With LAK on r2SCAN geometries, we obtain for an O atom (bonded to 2 Ga and 1 Zn; 3.16 Å from the defect) at an O vacancy holding one H (charge -1; as H on metal; the missing O was bonded to 2 In and 1 Ga; nearest metals Ga at 1.9 Å, In at 2.0 Å, In at 2.2 Å, Zn at 3.3 Å and Zn at 3.4 Å) in amorphous InGaZnO4 of low density (4.75 g/cm³) (remark: such values missed their lab check; a learned potential made the glass; the structure isn't a minimum in HSE06; metals trap two of the electrons, and in HSE06 such forms are almost never as stable as charge +1) a quadrupole coupling C_Q of ¹⁷O of 5.40 MHz.
Calculations on an O atom (bonded to 3 In and 1 Zn; 2.00 Å from the defect) at interstitial H (charge -1; as a hydroxyl; nearest metals Zn at 2.6 Å, In at 2.7 Å, In at 2.7 Å, Zn at 2.9 Å and In at 2.9 Å) in amorphous mixed oxide of indium, gallium and zinc in the atomic proportions 2:1:2 with HSE06 on r2SCAN geometries (remark: such values missed their lab check; a learned potential made the glass; it may ionize in a larger cell; metals trap two of the electrons, and in HSE06 such forms are almost never as stable as charge +1) yield a quadrupole coupling C_Q of ¹⁷O of -3.06 MHz.
With r2SCAN, we obtain for an O atom (bonded to 2 In and 2 Zn; 3.03 Å from the defect) at an O vacancy (charge 0; the missing O was bonded to 4 In; nearest metals In at 1.8 Å, In at 2.0 Å, In at 2.8 Å, In at 2.8 Å and In at 3.7 Å) in non-crystalline In-Zn oxide of metal composition In:Zn = 5:1 (remark: such values missed their lab check; a learned potential made the glass; the structure isn't a minimum in HSE06; it may ionize in a larger cell; includes a lasting rearrangement of the glass) a quadrupole coupling C_Q of ¹⁷O of -1.76 MHz and a field-gradient asymmetry η of 0.75.
With r2SCAN, we obtain for an O atom (bonded to 3 Ga; 2.62 Å from the defect) at an O vacancy holding two H (charge +2; as one H on metal and a hydroxyl; the missing O was bonded to 1 In and 3 Ga; nearest metals Ga at 1.9 Å, Ga at 2.2 Å, Ga at 2.3 Å, In at 2.5 Å and Ga at 3.6 Å) in non-crystalline In-Ga oxide of metal composition In:Ga = 1:5 (remark: such values missed their lab check; a learned potential made the glass) a quadrupole coupling C_Q of ¹⁷O of 6.18 MHz and a field-gradient asymmetry η of 0.41.
With r2SCAN, we obtain for an O atom (bonded to 2 Ga; 2.81 Å from the defect) at an O vacancy (charge 0; the missing O was bonded to 3 Ga; nearest metals Ga at 1.6 Å, Ga at 1.7 Å, Ga at 2.4 Å, Ga at 2.8 Å and Zn at 3.1 Å) in amorphous Ga-Zn oxide (Ga:Zn = 2:1) (remark: such values missed their lab check; a learned potential made the glass; includes a lasting rearrangement of the glass) a quadrupole coupling C_Q of ¹⁷O of -5.18 MHz and a field-gradient asymmetry η of 0.82.
With LAK on r2SCAN geometries, we obtain for an O atom (bonded to 4 In; 3.22 Å from the defect) at interstitial H (charge -1; as H on metal; nearest metals Zn at 1.7 Å, Zn at 1.7 Å, Zn at 1.8 Å, In at 2.9 Å and Zn at 3.3 Å) in amorphous mixed oxide of indium, gallium and zinc in the atomic proportions 5:1:6 (remark: such values missed their lab check; a learned potential made the glass; usually not the lowest form at this charge; includes a lasting rearrangement of the glass) a quadrupole coupling C_Q of ¹⁷O of -1.09 MHz.
With LAK on r2SCAN geometries, we obtain for an O atom (bonded to 2 In and 1 Ga; 3.55 Å from the defect) at interstitial H (charge -1; as a hydroxyl; nearest metals Zn at 2.5 Å, In at 2.6 Å, In at 2.6 Å, Zn at 2.9 Å and Ga at 3.0 Å) in amorphous mixed oxide of indium, gallium and zinc in the atomic proportions 2:2:1 (remark: such values missed their lab check; a learned potential made the glass; metals trap two of the electrons, and in HSE06 such forms are almost never as stable as charge +1; includes a lasting rearrangement of the glass) a quadrupole coupling C_Q of ¹⁷O of 4.49 MHz.
With r2SCAN, we obtain for an O atom (bonded to 1 In and 3 Ga at 1.94 to 2.20 Å) in amorphous In-Ga-Zn oxide (In:Ga:Zn = 2:3:1) (defect-free, quenched sample 2) (remark: such values missed their lab check; a learned potential made the glass) a quadrupole coupling C_Q of ¹⁷O of 2.14 MHz and a field-gradient asymmetry η of 0.10.
Calculations on an O atom (bonded to 4 In; 3.12 Å from the defect) at interstitial H (charge -1; as H on metal; nearest metals In at 1.8 Å, In at 2.0 Å, In at 2.9 Å, In at 2.9 Å and In at 3.0 Å) in non-crystalline In-Zn oxide of metal composition In:Zn = 1:1 with r2SCAN (remark: such values missed their lab check; a learned potential made the glass; usually not the lowest form at this charge) yield a quadrupole coupling C_Q of ¹⁷O of -2.50 MHz and a field-gradient asymmetry η of 0.39.
Calculations on an O atom (bonded to 3 In and 1 Ga at 2.05 to 2.24 Å) in non-crystalline In-Ga oxide of metal composition In:Ga = 2:1 (defect-free quenched configuration #1) with HSE06 on r2SCAN geometries (remark: such values missed their lab check; a learned potential made the glass) yield a quadrupole coupling C_Q of ¹⁷O of -2.17 MHz.
Calculations on an O atom (bonded to 3 In; 3.14 Å from the defect) at an O vacancy holding one H (charge -1; as H on metal; the missing O was bonded to 1 In, 1 Ga and 2 Zn; nearest metals Zn at 1.6 Å, In at 2.0 Å, In at 2.2 Å, Zn at 2.3 Å and Ga at 3.0 Å) in amorphous mixed oxide of indium, gallium and zinc in the atomic proportions 4:2:3 with LAK on r2SCAN geometries (remark: such values missed their lab check; a learned potential made the glass; it may ionize in a larger cell; metals trap two of the electrons, and in HSE06 such forms are almost never as stable as charge +1) yield a quadrupole coupling C_Q of ¹⁷O of 5.30 MHz.
With r2SCAN with semicore states, we obtain for an O atom (bonded to 1 In and 2 Ga at 1.86 to 2.13 Å) in amorphous mixed oxide of indium, gallium and zinc in the atomic proportions 2:1:1 (defect-free quenched configuration #5) (remark: such values missed their lab check; a learned potential made the glass) a quadrupole coupling C_Q of ¹⁷O of 4.89 MHz.
With LAK on r2SCAN geometries, we obtain for an O atom (bonded to 3 In and 1 Zn; 3.02 Å from the defect) at an O vacancy holding two H (charge 0; as two H on metals; the missing O was bonded to 2 In and 1 Ga; nearest metals In at 1.8 Å, Ga at 2.1 Å, In at 2.4 Å, Ga at 3.1 Å and Zn at 3.4 Å) in amorphous mixed oxide of indium, gallium and zinc in the atomic proportions 3:1:2 (remark: such values missed their lab check; a learned potential made the glass; includes a lasting rearrangement of the glass) a quadrupole coupling C_Q of ¹⁷O of -2.36 MHz.
With r2SCAN, we obtain for an O atom (bonded to 3 Ga and 1 Zn; 3.53 Å from the defect) at interstitial H (charge -1; as a hydroxyl; nearest metals Zn at 2.6 Å, Ga at 2.6 Å, Ga at 2.7 Å, In at 3.3 Å and In at 3.3 Å) in amorphous mixed oxide of indium, gallium and zinc in the atomic proportions 1:3:2 (remark: such values missed their lab check; a learned potential made the glass; metals trap two of the electrons, and in HSE06 such forms are almost never as stable as charge +1) a quadrupole coupling C_Q of ¹⁷O of -2.02 MHz and a field-gradient asymmetry η of 0.72.
Calculations on an O atom (bonded to 3 In at 2.05 to 2.11 Å) in amorphous In-Ga-Zn oxide (In:Ga:Zn = 4:1:1) (defect-free, quenched sample 1) with r2SCAN (remark: such values missed their lab check; a learned potential made the glass) yield a quadrupole coupling C_Q of ¹⁷O of 5.01 MHz and a field-gradient asymmetry η of 0.36.
With r2SCAN, we obtain for an O atom (bonded to 4 Zn; 3.12 Å from the defect) at interstitial H (charge -1; as a hydroxyl; nearest metals Ga at 2.3 Å, Ga at 2.5 Å, Ga at 2.6 Å, Zn at 3.1 Å and Zn at 3.1 Å) in non-crystalline Ga-Zn oxide of metal composition Ga:Zn = 1:2 (remark: such values missed their lab check; a learned potential made the glass; metals trap two of the electrons, and in HSE06 such forms are almost never as stable as charge +1) a quadrupole coupling C_Q of ¹⁷O of 4.78 MHz and a field-gradient asymmetry η of 0.27.